First-principles data

When the reaction CCHCHC* → CHCHC* + C* on Mo/Si-terminated tetragonal MoSi2(110) is calculated with harmonic transition-state theory on optB88-vdW//rev-vdW-DF2 (remark: the same calculation in rev-vdW-DF2 missed its lab check on barriers; the surface itself rearranges; a much lower path may exist), the log10(k_1/s⁻¹), forward step, T = 200 °C is -5.7, the log10(k_1/s⁻¹), forward step, T = 300 °C is -2.3, the log10(k_1/s⁻¹), forward step, T = 400 °C is 0.0 and the log10(k_rev/s⁻¹) at 300 °C, per site at unit coverages is -3.3.
We ran r2SCAN-D4//PBE0-D3(BJ) on the gas-phase reaction Al(N(CH3)2)2(MeCp) → AlH(N(CH3)2)(MeCp) + CH3NCH2 (remark: not checked against measurements) and found that its reaction enthalpy Δ_rH at T = 298 K is 149.0 kJ mol⁻¹.
When the aqueous cleavage of the Si-Si bond of Si(OSiH3)2(SiH3)-SiH3 (a cluster model of silicon under its native oxide) by F⁻ (associative attack at 1 molar etchant, with 3 more water molecules included explicitly) is calculated with r2SCAN-D4/SMD//B3LYP-D4 (remark: this method missed its lab check; the change with temperature is unreliable; rough, as its top isn't a saddle), the lg(k/s⁻¹) per bond from Eyring theory at 80 °C and c(etchant) = 1 mol/L is 0.9.
When the dissociation of gaseous Rh(NO) into Rh and NO is calculated with PBE0-D3(BJ)//ωB97X-D3(BJ) (remark: not checked against measurements; a ground state's spin is unsure; an atom's spin-orbit lowering may be too small), the energy required to break the bond at T = 0 K is 2.43 eV.
We ran r2SCAN+rVV10 on a Ru atom (bonded to H and 10 C) of intact adsorbed (2,4-dimethylpentadienyl)(ethylcyclopentadienyl)ruthenium on dried amorphous SiO₂ substrate with exposed, strained silicon sites and 1.4 × 10¹⁴ free OH groups per cm² (coverage 0.69 × 10¹⁴ cm⁻²) (remark: one small patch, and a learned potential made the glass; the surface is metastable, as it has a lower form) and found that its bond distance R(Ru–H) is 1.91 Å, its Ru-C bond length (min) is 2.15 Å, its largest bonded Ru–C distance is 2.32 Å and its height above the topmost non-hydrogen atom of the adsorbate-free surface is 2.4 Å.
We ran RPBE-D3//r2SCAN+rVV10 on CF4 adsorbed on β-Si3N4(0001) with 6.0 NH2 and 6.0 NH per nm² (coverage 0.67 per nm², intact) (remark: not checked against measurements) and found that its binding energy to the surface (negative if bound) is -0.12 eV.
We ran transition-state theory on ωB97M-V//r2SCAN+rVV10 on the reaction O-H* + HfCp2Me2 → O-Hf(C5H5)Me2* + CpH (HfCp2Me2 = bis(cyclopentadienyl)dimethylhafnium) at a full inhibitor layer of trimethoxy(propyl)silane (bound by Si(nPr)(OMe)3 + H* → SiC5H13O2* + CH4O; 2.5 per nm²) on amorphous HfO2 with 6.7 OH per nm² (1.19 nm² cell, gas at 10 Pa) (remark: not checked against measurements; from a constrained structure, not a true saddle; one patch of a glass that a learned potential made; other bonds change too; the final products' energy is unknown; with estimated vibrations) and found that its log10 of the net turnover frequency in s⁻¹ at 150 °C, neglecting competing reactions is -41.9, its log10 of the net turnover frequency in s⁻¹ at 250 °C, neglecting competing reactions is -34.4 and its log10 of the net turnover frequency in s⁻¹ at 350 °C, neglecting competing reactions is -29.3.
We ran transition-state theory on rev-vdW-DF2//r2SCAN+rVV10 on the reaction O-H* + Hf(NMe2)4 → O-Hf(NMe2)3* + HNMe2 (Hf(NMe2)4 = tetrakis(dimethylamido)hafnium) at a full inhibitor layer of butanethiol (bound by BuSH + OH* → C4H9S* + H2O; 3.1 per nm²), less one molecule per cell, on a-Ta₂O₅ (4.7 OH/nm²) (surface cell area 1.27 nm², p = 10 Pa) (remark: not checked against measurements; an upper limit; one patch of a glass that a learned potential made; other bonds change too; the slab has a lower form; with estimated vibrations) and found that its log10 of the net turnover frequency in s⁻¹ at 150 °C, neglecting competing reactions is 4.1, its log10 of the net turnover frequency in s⁻¹ at 250 °C, neglecting competing reactions is 4.1 and its log10 of the net turnover frequency in s⁻¹ at 350 °C, neglecting competing reactions is 4.0.
We ran ωB97X-D3(BJ) on gaseous Se(vinyl)2⁻ (doublet, anion of: divinylselenium) (remark: the ion is at best metastable) and found that its Hirshfeld charge on Se is -0.28 e, its least positive Hirshfeld charge on one vinyl ligand is -0.43 e, its most positive Hirshfeld charge on one vinyl ligand is -0.29 e, its Hirshfeld spin density on Se is 0.38, its lowest Hirshfeld spin population on one vinyl ligand is 0.05 and its highest Hirshfeld spin population on one vinyl ligand is 0.57.
When the loss of one H atom from adsorbed CH₃CH₂CH₂ to the Pt(111) surface, leaving CH₃CH₂CH* and H* is calculated with harmonic transition-state theory on rev-vdW-DF2 (remark: this method missed its lab check on barriers), the log10(k_1/s⁻¹), forward step, T = 200 °C is 6.8, the log10(k_1/s⁻¹), forward step, T = 300 °C is 7.9, the log10(k_1/s⁻¹), forward step, T = 400 °C is 8.6 and the log10(k_rev/s⁻¹) at 300 °C, per site at unit coverages is 6.5.
We ran HSE06 at r2SCAN's lattice on C in an interstitial position (Cᵢ) in baddeleyite (ZrO₂) (charge +2, C1 symmetry, local vibrational mode: the 3rd highest of 3) (remark: its lab check passed, but had no case like this; may lie within the host's longitudinal optical band) and found that its harmonic wavenumber ν̃ is 849 cm^-1.
When the homogeneous gas-phase protolytic reaction between NbF₅ and HI producing NbF₄I and HF is calculated with PBE0-D3(BJ)//ωB97X-D3(BJ) (remark: the same calculation in ωB97M-V missed its lab check on activation energies), the singlet TS enthalpy relative to isolated reactants (T = 298 K) is 36.2 kJ mol⁻¹.